compound & symmetry & theory & electron band mass [mₑ] \\
\hline
C13H9BrF5N & Pc & r2SCAN+rVV10 & 3.30 \\
MoMg$_{3}$H$_{6}$ & No. 148 & DFT (r2SCAN) & 0.88 \\
CdHg$_{4}$F$_{10}$ & No. 87 & DFT (r2SCAN) & 0.35 \\
Pu$_{3}$NpK$_{4}$S$_{8}$ & No. 166 & r2SCAN+rVV10 & 12.00 \\
KTlRuO4 & P-1 & r2SCAN+rVV10 & 8.40 \\
Mo$_{2}$NaCs$_{3}$S$_{8}$ & No. 164 & r2SCAN+rVV10 & 2.00 \\
AgRhF6 & P-1 & DFT (r2SCAN) & 2.30 \\
K2CdSnCl6 & R3 & r2SCAN+rVV10 & 0.49 \\
Ag$_{2}$GeTe$_{2}$S & No. 36 & r2SCAN+rVV10 & 0.12 \\
ThH2Br2 & R-3m & r2SCAN+rVV10 & 2.20 \\
InGdTeSe & No. 160 & r2SCAN+rVV10 & 1.10 \\
TaLaO$_{4}$ & No. 88 & DFT (r2SCAN) & 3.40 \\
C$_{12}$H$_{40}$As$_{2}$Mn$_{3}$N$_{8}$S$_{8}$ & No. 2 & r2SCAN+rVV10 & 1.40 \\
Sc$_{6}$MnO$_{12}$ & No. 148 & r2SCAN+U & 1.20 \\
Rb3MoF6 & P21/c & r2SCAN+U & 0.53 \\
C11H14Cl3NO6 & P21 & r2SCAN+rVV10 & 11.00 \\
C$_{6}$H$_{13}$NO$_{3}$ & No. 2 & r2SCAN+rVV10 & 3.90 \\
AgCuS$_{2}$O$_{8}$ & No. 148 & DFT (r2SCAN) & 3.40 \\
CdCa$_{2}$O$_{2}$Cl$_{2}$ & No. 12 & DFT (r2SCAN) & 0.49 \\
Rb$_{5}$H$_{3}$Cl$_{2}$ & No. 12 & r2SCAN+rVV10 & 0.72 \\
NpY$_{2}$Na$_{3}$S$_{6}$ & No. 12 & DFT (r2SCAN) & 0.64 \\
SnPbCa$_{2}$Cl$_{8}$ & No. 10 & r2SCAN+rVV10 & 0.75 \\
ThMnBr$_{6}$ & No. 162 & r2SCAN+U+rVV10 & 7.50 \\
Tl₂ZnSnF₆ & R3̄ & DFT (r2SCAN) & 0.78 \\
Bi$_{2}$Ag$_{3}$K$_{2}$Fr & No. 166 & r2SCAN+rVV10 & 0.24 \\
chondrodite Mg$_{5}$Si$_{2}$O$_{8}$F$_{2}$ & - & DFT (r2SCAN) & 0.45 \\
Ir$_{2}$SrO$_{6}$ & No. 162 & DFT (r2SCAN) & 3.10 \\
TlPO$_{3}$ & No. 14 & DFT (r2SCAN) & 0.58 \\
In$_{3}$TlS$_{5}$ & No. 12 & DFT (r2SCAN) & 0.74 \\
CuPtTaO6 & P42nm & DFT (r2SCAN) & 6.10 \\
VAsO$_{4}$ & No. 52 & DFT (r2SCAN) & 2.60 \\
TaSc$_{2}$LiN$_{4}$ & No. 42 & DFT (r2SCAN) & 0.49 \\